Q: What does LDA give for the (010) face of K$_{2}$W$_{2}$O$_{7}$ (potassium ditungstate) in P2$_{1}$/c (d$_{slab}$ = 20.6 Å)?
A: The surface energy γ is 0.3 J m⁻².

Q: What does HSE06 give for the Y$_{4}$ZnC$_{2}$Bi(11$\bar{2}$0) surface in P$\bar{6}$m2 (d$_{slab}$ = 7.2 Å) (remark: doubtful: it includes the strain energy of another functional's geometry)?
A: The surface energy γ is 0.8 J m⁻².

Task: estimate the vdW-DF3-opt1 result for the CuPdSrAsSb(100) surface in P4/nmm (d$_{slab}$ = 6.8 Å) (remark: doubtful: it includes the strain energy of another functional's geometry).
Answer: surface energy γ 0.9 J m⁻²

Task: estimate the SG4 result for the CdK$_{2}$Rb$_{2}$P$_{2}$(11$\bar{2}$0) surface in R$\bar{3}$m (d$_{slab}$ = 5.8 Å) (remark: doubtful: it includes the strain energy of another functional's geometry).
Answer: surface energy γ 0.2 J m⁻²

Task: estimate the EAM (force field) result for the Cu$_{5}$CoTi$_{6}$(010) surface in Cmm2 (d$_{slab}$ = 6.5 Å).
Answer: surface energy γ 1.5 J m⁻²

Task: estimate the r2SCAN+D3(BJ)+SOC result for the (001) surface of LaRhSi in P213 (6.3 Å film).
Answer: surface energy γ 1.6 J m⁻²

Task: estimate the HISS result for the (110) surface of PtAgCu2 in P4/mmm (5.9 Å film) (remark: doubtful: it includes the strain energy of another functional's geometry).
Answer: surface energy γ 1.5 J m⁻²

Q: What does MEAM (force field) give for the Cu$_{5}$Pt$_{4}$(001) surface in I4/mmm (d$_{slab}$ = 5.7 Å)?
A: The surface energy γ is 1.9 J m⁻².

Q: What does PBEsol give for the ordered Mn$_{2}$Ga$_{0.5}$Al$_{2.5}$(100) surface in C2/m (d$_{slab}$ = 17.7 Å)?
A: The surface energy γ is 2.1 J m⁻².

Task: estimate the MACE-MPA-0 (machine-learned potential) result for the Ga$_{2}$CoZr(010) surface in Cmcm (d$_{slab}$ = 9.4 Å).
Answer: surface energy γ 1.7 J m⁻²

Task: estimate the r2SCAN result for the (010) surface of RhPtGe2 in Pmn21 (5.5 Å film).
Answer: surface energy γ 1.9 J m⁻²

Q: What does HSE06 give for the Sc$_{6}$O$_{5}$(010) surface in C2/m (d$_{slab}$ = 4.7 Å) (remark: doubtful: it includes the strain energy of another functional's geometry)?
A: The surface energy γ is 1.4 J m⁻².

Task: estimate the BEEF-vdW result for the (110) surface of TiMnRhCo in F-43m (6.3 Å film) (remark: doubtful: it includes the strain energy of another functional's geometry).
Answer: surface energy γ 2.0 J m⁻²

Q: What does optPBE-vdW give for the VYN$_{2}$(11$\bar{2}$0) surface in P6$_{3}$/mmc (d$_{slab}$ = 6.1 Å) (remark: doubtful: it includes the strain energy of another functional's geometry)?
A: The surface energy γ is 1.9 J m⁻².

Q: What does HISS give for the Ag$_{8}$Sc(110) surface in I4/mmm (d$_{slab}$ = 12.2 Å) (remark: doubtful: it includes the strain energy of another functional's geometry)?
A: The surface energy γ is 0.8 J m⁻².

Task: estimate the r2SCAN result for the (10-10) surface of LaRhSn in P-62m (6.4 Å film).
Answer: surface energy γ 1.1 J m⁻²

Task: estimate the PET-OMAD-S (machine-learned potential) result for the Cu$_{2}$RhMg$_{3}$(10$\bar{1}$0) surface in P$\bar{3}$m1 (d$_{slab}$ = 7.6 Å).
Answer: surface energy γ 1.2 J m⁻²

Task: estimate the r2SCAN result for the (001) face of CaCO$_{3}$ (calcium carbonate) in P$\bar{1}$ (d$_{slab}$ = 12.5 Å).
Answer: surface energy γ 0.4 J m⁻²
When CaCO3 (R-3c) is measured, the surface energy is 0.23 J/m² (single crystal, solid-vapour).

Task: estimate the HSEsol result for the (110) surface of Ti8Ta in I4/mmm (6.1 Å film) (remark: doubtful: it includes the strain energy of another functional's geometry).
Answer: surface energy γ 1.8 J m⁻²

Task: estimate the r2SCAN+D3(BJ)-ATM result for the AgRb$_{2}$Cl$_{7}$(010) surface in C2/m (d$_{slab}$ = 6.9 Å).
Answer: surface energy γ 0.2 J m⁻²

Task: estimate the HISS result for the (11-20) surface of Ga4BAs3Sb2 in R3m (8.0 Å film) (remark: doubtful: it includes the strain energy of another functional's geometry).
Answer: surface energy γ 0.7 J m⁻²

Q: What does PBEsol give for the Al$_{4}$Ag$_{2}$Ni(100) surface in I4mm (d$_{slab}$ = 5.7 Å) (remark: doubtful: the cells may differ in a second way, such as a distortion that only some of them made, so their differences needn't come from the stated change)?
A: The surface energy γ is 1.1 J m⁻².

Q: What does PBEsol give for the Sn$_{6}$CuNi(10$\bar{1}$0) surface in R$\bar{3}$ (d$_{slab}$ = 8.9 Å) (remark: doubtful: the cells may differ in a second way, such as a distortion that only some of them made, so their differences needn't come from the stated change)?
A: The surface energy γ is 0.6 J m⁻².

Q: What does HSE06 give for the (10-11) surface of BaMg2Ag2Ga2 in R-3m (7.8 Å film) (remark: doubtful: it includes the strain energy of another functional's geometry)?
A: The surface energy γ is 0.9 J m⁻².